First-principles data

- H elimination from cyclo[CH(SiH3)CHCHCHCH]* to give cyclo[CH(SiH2)CHCHCHCH]* + H* on the Si-terminated (011) face of IrSi (b < a < c): rev-vdW-DF2 (remark: this method missed its lab check; it probably has a faster way to split; DFT didn't follow the whole path) E_TS − E_IS, with the adsorbed reactant as initial state 0.79 eV, TS energy vs. gas-phase reactant -0.91 eV
- otherwise H-covered Si(001)-2×1, band of the Ge-Si stretch of SiH3 bonded to Ge (2 modes per cell) at the reacting site after the step Si2H6(g) → SiH3* + SiH3* (at the two atoms of one dimer (bare Ge and bare Ge)), 2.4 nm² cell: r2SCAN+rVV10 (remark: the product may have lower forms) intensity-weighted band centre (harmonic) 351 cm-1, ω_harm (D in place of H) 338 cm-1
- BaGe in Cmcm, r2SCAN structure, axes c < a < b: PBEsol Sharvin conductance per unit area through the (001) plane 0.191 ×10¹⁵ S/m², Sharvin conductance per unit area through the (100) plane 0.128 ×10¹⁵ S/m², Sharvin conductance per unit area through the (010) plane 0.0710 ×10¹⁵ S/m², Sharvin conductance per unit area through the (110) plane 0.126 ×10¹⁵ S/m², Sharvin conductance per unit area through the (101) plane 0.172 ×10¹⁵ S/m², Sharvin conductance per unit area through the (011) plane 0.183 ×10¹⁵ S/m²
- amorphous In-Ga-Zn-O (In:Ga:Zn = 1:3:2), O atom (bonded to 1 In, 1 Ga and 1 Zn; 2.94 Å from the defect) at an O vacancy holding one H (charge -1; as H on metal; the missing O was bonded to 2 In, 1 Ga and 1 Zn; nearest metals Ga at 1.8 Å, In at 1.9 Å, Zn at 2.6 Å, In at 3.0 Å and Ga at 3.6 Å): LAK on r2SCAN geometries (remark: such values missed their lab check; a learned potential made the glass; it may ionize in a larger cell; metals trap two of the electrons, and in HSE06 such forms are almost never as stable as charge +1) nuclear quadrupole coupling constant C_Q of ¹⁷O 4.62 MHz
- wurtzite GaN in P63mc, Sb on N's site, net spin 2 μB at charge +2 and 1 μB at charge +1: DD-r2SCAN (remark: the spin is unsure; from an extrapolated curve; such barriers missed their lab check, and real ones can be far lower) classical barrier for electron capture at charge state +2 (configuration-coordinate diagram) 2.42 eV, ΔE_b for hole capture, q = +1 (classical, from potential energy curves along the configuration coordinate) 0.05 eV
- polar orthorhombic HfO2 doped with 6.25% Al (cation-site basis) with both compensating (1.56%) and uncompensated (1.56%) vacancies on the O sites, stress-free, one quasi-random Hf30Al2O62 cell, single domain, axis 1 the long one and 3 along the polarization as counted from fluorite: HSE06 (remark: not checked against measurements) elastic stiffness C11 326 GPa, elastic stiffness C22 396 GPa, elastic stiffness C33 400 GPa, elastic stiffness C23 129 GPa, elastic stiffness C13 91 GPa, elastic stiffness C12 124 GPa
- dissociative ionization of gas-phase CF3O by electron impact to give COF2⁺ + F + 2e⁻, parent molecule: trifluoromethoxy radical: r2SCAN-D4//ωB97X-D3(BJ) (remark: not checked against measurements) thermodynamic threshold energy at 0 K 13.86 eV
- pre-reactive complex for gas-phase ligand exchange between Al(CH3)2Cl and Al(C2H5)3 to form Al(C2H5)(CH3)Cl and Al(C2H5)2(CH3), singlet: PBE0-D3(BJ)//ωB97X-D3(BJ) (remark: not checked against measurements) relative enthalpy at 298 K (vs. separated reactants) -110.1 kJ/mol
- amorphous oxide of In and Ga in the atomic ratio 3:1, O atom (neighbours In at 2.08 Å (which has 5 O), In at 2.08 Å (5 O), In at 2.13 Å (6 O)), defect-free, quenched sample 2, 1 eV broadening, energy scale calibrated to ZnO's measured peak: r2SCAN with a full core hole (remark: not checked against measurements; a learned potential made the glass) oxygen K-edge photoabsorption cross section at peak 1 of 3 1.09 Mb, O K-edge absorption cross section at the 2nd of 3 peaks 0.64 Mb, photoabsorption cross-section σ at the 3rd of 3 O K-edge peaks 0.49 Mb
- amorphous Al2O3 surface bearing 7.2 OH groups per nm², reaction O-H* + WF6 → O-WF5* + HF at a full inhibitor layer of bis(dimethylamino)dimethylsilane (bound by SiMe2(NMe2)2 + H* → SiC4H12N* + C2H7N; 1.8 per nm²), less one molecule per cell,, 1.11 nm² cell, gas at 10 Pa: transition-state theory on HSE06-D3(BJ)//r2SCAN+rVV10 (remark: not checked against measurements; one patch of a glass that a learned potential made; the slab has a lower form; with estimated vibrations) Arrhenius activation energy at 400 °C, relative to the adsorbed state 0.76 eV, log k (base 10, k in s⁻¹) for the surface reaction from the adsorbed state at 400 °C 7.6, log10 of the reactive uptake coefficient at 400 °C -2.6
- CuAu-ordered GaAlAs2 in P-4m2, Sn on Al's site, an ordered alloy: DD-RSH-CAM + a hydrogenic model with r2SCAN's band mass (remark: not converged with the cell's size; this method missed its lab check) (+/0) charge transition level above the VBM 2.02 eV, (+/0) charge transition level below the CBM 0.02 eV
- HfZrO4 in Pc, Cu_Hf defect, polar orthorhombic phase, Hf and Zr in alternate (001) planes, charge -1, spin 1, about C1 symmetry, nucleus: O with 2 Zr at 2.07 to 2.17 Å and 1 Hf at 2.15 Å, 2.44 Å from the atom with the most spin: HSE06 ¹⁷O HFC principal value A_ii (lowest in magnitude) -2.06 MHz, intermediate-magnitude principal value of the ¹⁷O hyperfine tensor -2.69 MHz, ¹⁷O principal hyperfine coupling constant (largest in magnitude) -13.5 MHz, core-polarisation term of the isotropic ¹⁷O HFCC 3.01 MHz
- the reaction HF* → F* + H* on Al-terminated θ-CuAl2(001) precovered with 10.9 F per nm², 1.46 nm² cell: harmonic transition-state theory on rev-vdW-DF2 (remark: this method missed its lab check on clean surfaces' barriers; the surface itself rearranges; the layer has a lower arrangement that the search missed; the barrier may be too high, as the path starts above the reactants' lowest state; counts from the reactant's rearranged layer; the top may be too high, as its layer is in a higher form than the reactant's; the search may have missed a lower arrangement of the layer; may include a further rebuilding of the surface; the saddle is mainly another motion than the bond's breaking) common logarithm of the rate constant of the back reaction in s⁻¹ per site, at 300 °C and unit coverages -10.5
- one Br atom on free-standing graphene with a single C vacancy, where it lands: RPBE-D3(0) on r2SCAN+rVV10 geometries net spin magnetic moment μ_s 0.98 μ_B
- amorphous SiO2 surface bearing 4.1 OH groups per nm², reaction [C6H5O3P]H* + MoCl5 → [C6H5O3P]MoCl4* + HCl at a full inhibitor layer of phenylphosphonic acid (bound by PhPO3H2 + OH* → PC6H6O3* + H2O; 3.4 per nm²), 1.45 nm² cell: optB88-vdW//r2SCAN+rVV10 (remark: not checked against measurements; from a constrained structure, not a true saddle; one patch of a glass that a learned potential made; the products lie above the transition state; the slab has a lower form) ΔE‡ relative to the separated reactants -0.24 eV
- zinc-blende ZnTe, Au_Zn defect: r2SCAN+rVV10 Bader charge on Au for defect charge state q = 0 -0.26 e, Bader charge on Au for defect charge state q = -1 -0.30 e
- wurtzite GaN with Sr on 8.33% of the cation sites and Si on 8.33% of the cation sites, stress-free, one quasi-random Ga40Sr4Si4N48 cell: LDA (remark: not checked against measurements) piezoelectric coupling coefficient k_t^2 2.8 %
- Pca2₁ Hf0.5Zr0.5O2 with Ba on 6.25% and Ta on 12.5% of the cation sites, stress-free, one quasi-random Hf13Zr13Ta4Ba2O64 cell, single domain, axis 1 the long one and 3 along the polarization as counted from fluorite: LDA (remark: not checked against measurements) e33 -1.51 C/m2, e31 -1.60 C/m2, e32 -1.91 C/m2, e15 -0.20 C/m2, e24 0.66 C/m2
- elementary step BHCl2* + * → BCl2* + H* on Co(0001): harmonic transition-state theory on rev-vdW-DF2 (remark: this method missed its lab check on barriers) log10 of the forward rate constant in s⁻¹ at 200 °C 11.5, log10 of the forward rate constant in s⁻¹ at 300 °C 12.0, log10 of the forward rate constant in s⁻¹ at 400 °C 12.3, common logarithm of the rate constant of the back reaction in s⁻¹ per site, at 300 °C and unit coverages 12.3, base-10 logarithm of the reactive sticking coefficient at 300 °C 0.0
- amorphous InGaZnO4 quenched at 3 K/ps, O atom (neighbours In at 2.16 Å (which has 6 O), In at 2.18 Å (6 O), In at 2.19 Å (6 O); 3.76 Å from the defect) at an O vacancy (charge 0; the missing O was bonded to 2 Ga and 1 Zn; nearest metals Zn at 1.4 Å, Ga at 1.6 Å, Ga at 2.6 Å, Ga at 3.2 Å and Zn at 3.5 Å), 1 eV broadening, energy scale calibrated to ZnO's measured peak: r2SCAN with a full core hole (remark: such values missed their lab check; a learned potential made the glass) X-ray absorption onset E_onset at the O K edge (0.25 Mb criterion) 531.04 eV, E_centroid (O K-edge XAS, 528–548 eV) 537.95 eV, 1st peak energy in O K-XANES (of 2 peaks) 532.6 eV, position of the 2nd of 2 oxygen K-edge absorption peaks 537.4 eV
- gaseous GeH2(GeH3)⁻, singlet, anion of: (germyl)dihydridogermanium: ωB97X-D3(BJ) center–ligand internuclear distance R(Ge–H) 1.601 Å, internuclear separation R(Ge–Ge) 2.462 Å, Ge-Ge-H angle (at the central atom) 92 degrees, H-Ge-H angle (at the central atom) 94 degrees
- clean RuAl(110), surface Al atom (bonded to 6 Ru and 2 Al, and to O of the adsorbate; level with the adsorbate-free surface's top heavy atom) beside reacted MoO2Cl2 (split into Cl2MoO (on Al and Ru) and O (on Al and Ru)), coverage 1.00 per nm²: r2SCAN ΔSCF on r2SCAN+rVV10 geometries (remark: its lab check passed, but had no case like this; its calibration, in a metal, may not carry over; other products may be lower) Al 2p3/2 BE (vs. E_F, one-point calibration to experiment) 72.06 eV
- hydroxylated monoclinic HfO2(-111), with 2.3 terminal OH and 2.3 bridging OH per nm², surface Hf atom (bonded to 6 O, and to Cl of the adsorbate; 1.8 Å below the adsorbate-free surface's top heavy atom; one of 2 alike) beside intact adsorbed Si(nPr)Cl3, coverage 0.76 per nm²: r2SCAN+rVV10 (remark: at best metastable, as a reacted form is lower) length of the shortest hafnium–oxygen bond 2.04 Å, d_max(Hf–O) 2.26 Å, r(Hf_surf–Cl_ads) 2.68 Å
- bare m-ZrO2(-111) surface, O atom (in ClMoO2; bonded to Mo, and to Zr of the surface; one of 2 alike) of the adsorbed product of the step MoO2Cl2 → MoO2Cl* + Cl*, coverage 0.75 per nm²: HSE06 ΔSCF on r2SCAN+rVV10 geometries (remark: not checked against measurements; the product may have lower forms) O 1s CLS vs. Mo-bonded O in gas-phase MoO2Cl2 -2.09 eV